| Crystal | Case | Functional | Remark | Result |
|---|---|---|---|---|
| thiophene adsorbed on bare Si(100), with buckled dimers (p(2×2)) | molecular adsorbate, areal density 0.85 nm⁻² | r²SCAN+rVV10 | this method missed its lab check | ΔE$_{ads}$ (negative means binding) -2.43 eV |
| baddeleyite (zirconium dioxide) | substitutional osmium on the zirconium site (Os$_{Zr}$), lowest-energy structure taken separately for each charge | DD-r²SCAN | the supercell may bias an open shell's anisotropy; not checked against measurements | algebraically smallest eigenvalue of P$_{ij}$, the elastic dipole tensor, in the 0 charge state (positive if the crystal expands) -9.1 eV; intermediate eigenvalue of the elastic dipole tensor in charge state 0 (positive for lattice expansion) -1.1 eV; elastic dipole tensor, max. principal value (q = 0, > 0 for expansion) 3.3 eV |
| the gas-phase reaction Al(CH3CH(CH3)O)(CH3)2 + Si(OH)(NH2)3 → Al(CH3CH(CH3)O)(OSi(NH2)3)(CH3) + CH4 | second reactant: a molecular model of a silanol on nitride; surface modeled: silicon nitride | r²SCAN-D4//ωB97X-D3(BJ) | not checked against measurements; the new group bends back onto the metal, which a surface may not allow | molar reaction enthalpy Δ$_{r}$H at T = 298 K -211.3 kJ mol⁻¹ |
| amorphous Al$_{2}$O$_{3}$ bearing 7.2 OH groups per square nanometer | C atom (in C2H5; bonded to 2 H and C, and to Al of the surface) of reacted ZnEt2 (split into C2H5Zn (on O) and C2H5 (on Al)), at a coverage of 0.45/nm² | PBEsol ΔSCF on r²SCAN+rVV10 geometries | not checked against measurements; one small patch, and a learned potential made the glass; the surface is metastable, as it has a lower form; other products may be lower | core-level C 1s binding-energy shift (relative to C bonded to 2 H, C and Zn in gaseous ZnEt2) -1.45 eV |
| O3 adsorbed on bare β-Si3N4(0001) | coverage 0.67 per nm², reacted: split into O (on Si) and O2 (on N and Si), 1 O-O bond opened | rev-vdW-DF2//r²SCAN+rVV10 | not checked against measurements; the surface is metastable, as it has a lower form; other products may be lower | adsorption energy of the reacted state relative to the gas-phase molecule (negative if exothermic) -5.41 eV |
| bare Cu(111) versus amorphous HfO2 with 6.7 OH per nm² | initial uptake of pentakis(dimethylamido)tantalum with no inhibitor, precursor at 10 Pa | transition-state theory on rev-vdW-DF2//r²SCAN+rVV10 (no better than guessing on published processes) | this method missed its lab check on sticking probabilities; first steps on ideal surfaces, not a film's selectivity; one patch of a glass that a learned potential made; this approach missed its lab check on selectivity; uptake on Cu(111) may be too high; uptake on HfO2 may be too high | log10[uptake rate on Cu(111) / uptake rate on HfO$_{2}$] at 150 °C -0.9; log10[uptake rate on Cu(111) / uptake rate on HfO$_{2}$] at 250 °C -1.8; log10[uptake rate on Cu(111) / uptake rate on HfO$_{2}$] at 350 °C -2.2 |
| monoclinic hafnia | interstitial iridium atom (Ir$_{i}$), in the q = +3 charge state | r2SCAN meta-GGA | - | q$_{Bader}$(O) averaged over 4 atoms 2.0 Å from the defect center -1.19 e; q$_{Bader}$(O) averaged over 2 atoms 2.2 Å from the defect center -1.24 e; q$_{Bader}$(Hf) averaged over 2 atoms 2.6 Å from the defect center 2.57 e; q$_{Bader}$(Hf) averaged over 2 atoms 3.0 Å from the defect center 2.65 e; q$_{Bader}$(O) averaged over 2 atoms 3.1 Å from the defect center -1.35 e; q$_{Bader}$(Hf) averaged over 2 atoms 3.3 Å from the defect center 2.65 e |
| amorphous In-Ga-Zn oxide (In:Ga:Zn = 2:3:1) | O atom (bonded to 3 In and 1 Ga; to 2 In and 1 Ga without the defect; 2.85 Å from the defect) at an O vacancy (charge 0; the missing O was bonded to 1 In and 2 Ga; nearest metals In at 1.4 Å, Ga at 2.0 Å, Ga at 2.5 Å, Zn at 3.5 Å and Ga at 3.5 Å) | LAK on r²SCAN geometries | such values missed their lab check; a learned potential made the glass | NQCC C_Q for ¹⁷O 4.23 MHz |
| surface step CH$_{2}$CO* + O* → CHCO* + OH* on the (111) face of nickel | - | harmonic transition-state theory on rev-vdW-DF2 | this method missed its lab check on barriers | log10 of the forward rate constant in s⁻¹ at 200 °C, per site at unit coverages 3.4; log10 of the forward rate constant in s⁻¹ at 300 °C, per site at unit coverages 5.1; log10 of the forward rate constant in s⁻¹ at 400 °C, per site at unit coverages 6.3; log10 of the site-normalized backward rate constant in s⁻¹ at unit coverages, 300 °C 2.8 |
| gaseous 1,4-C6H4(NH2)2 | name: 1,4-diaminobenzene | binary-encounter-Bethe (BEB) theory on Hartree-Fock orbitals with an ωB97M-V threshold | not checked against measurements | total EI cross section (50 eV) 16.4 Å²; total EI cross section (70 eV) 17.4 Å²; total EI cross section (100 eV) 17.0 Å²; total EI cross section (200 eV) 13.6 Å²; total EI cross section (500 eV) 8.00 Å²; total EI cross section (1000 eV) 4.86 Å² |
| a-InGaZnO$_{4}$ cooled at a rate of 3 × 10¹² K/s | O atom (bonded to 2 In and 1 Ga; 3.36 Å from the defect) (the higher in coupling of 2 such) at interstitial H (charge +1; as a hydroxyl; nearest metals Zn at 2.4 Å, Zn at 2.4 Å, In at 2.5 Å, Ga at 2.6 Å and Ga at 2.9 Å) | r2SCAN meta-GGA | such values missed their lab check; a learned potential made the glass; includes a lasting rearrangement of the glass | NQCC C_Q for ¹⁷O 4.66 MHz; asymmetry parameter of the nuclear quadrupole interaction 0.15 |
| ionizing collision of an electron with a free C$_{2}$H$_{5}$Br molecule producing C$_{2}$H$_{5}$ + Br⁺ + 2e | parent molecule: bromoethane | CCSD(T)//ωB97X-D3(BJ) | - | thermochemical threshold at 0 K 14.61 eV |